DFT results

Formula; Symmetry; Theory; Result; experiment
Ba₂BiO₆Ta; C2/m; r2SCAN0; "optical dielectric constant 4.59; min ω_opt(Γ) 54 cm⁻¹; maximum zone-center phonon frequency with LO-TO splitting 809 cm⁻¹"; -
Cu₂Se₃SiTeZn; Cm; r2SCANh; "optical dielectric constant 7.96; min ω_opt(Γ) 63 cm⁻¹; maximum zone-center phonon frequency with LO-TO splitting 416 cm⁻¹"; -
S₂Zr; P3̄m1; HSE06+D3; "optical dielectric constant 8.02; min ω_opt(Γ) 173 cm⁻¹; maximum zone-center phonon frequency with LO-TO splitting 370 cm⁻¹"; electronic permittivity 9.23 (in the basal plane, infrared reflectivity)
HgO₄Tb₂; C2/m; r2SCANh; "optical dielectric constant 4.21; min ω_opt(Γ) 57 cm⁻¹; maximum zone-center phonon frequency with LO-TO splitting 734 cm⁻¹"; -
triclinic CoO₆V₂; -; HSE06, on the structure from r2SCAN+U; optical dielectric constant 5.12; -
Ge₂InLiSe₆; Cc; HSEsol; "optical dielectric constant 5.79; min ω_opt(Γ) 35 cm⁻¹; maximum zone-center phonon frequency with LO-TO splitting 333 cm⁻¹"; -
ordered Mg₀.₂Zn₀.₈S; P3m1; HSE06; "optical dielectric constant 4.80; min ω_opt(Γ) 26 cm⁻¹; maximum zone-center phonon frequency with LO-TO splitting 417 cm⁻¹"; -
KLaO₂; R3̄m; r2SCANh; "optical dielectric constant 3.34; min ω_opt(Γ) 90 cm⁻¹; maximum zone-center phonon frequency with LO-TO splitting 499 cm⁻¹"; -
zinc-blende MgTe; -; r2SCAN; "optical dielectric constant 4.96; min ω_opt(Γ) 238 cm⁻¹; maximum zone-center phonon frequency with LO-TO splitting 288 cm⁻¹; mean infrared-active phonon frequency 238 cm⁻¹"; -
hexagonal perovskite Ba₅Nb₄O₁₅; -; r2SCANh; "optical dielectric constant 4.43; min ω_opt(Γ) 67 cm⁻¹; maximum zone-center phonon frequency with LO-TO splitting 872 cm⁻¹"; -
O₈Rb₂W; R3̄c; r2SCANh; "optical dielectric constant 2.51; min ω_opt(Γ) 16 cm⁻¹; maximum zone-center phonon frequency with LO-TO splitting 957 cm⁻¹"; -
Ni₂O₈SrV₂; I4₁cd; HSE06, on the structure from r2SCAN+U; optical dielectric constant 4.19; -
SbScTe₃; R3m; r2SCAN; optical dielectric constant 17.87; -
Mg4TeSe2S; Pmn21; r2SCANh; "optical dielectric constant 4.25; min ω_opt(Γ) 54 cm⁻¹; maximum zone-center phonon frequency with LO-TO splitting 373 cm⁻¹"; -
O₄Y₂; P3̄m1; r2SCANh; "optical dielectric constant 3.56; min ω_opt(Γ) 63 cm⁻¹; maximum zone-center phonon frequency with LO-TO splitting 955 cm⁻¹"; -
CsLaTe₃Zn; Cmcm; r2SCAN; optical dielectric constant 5.84; -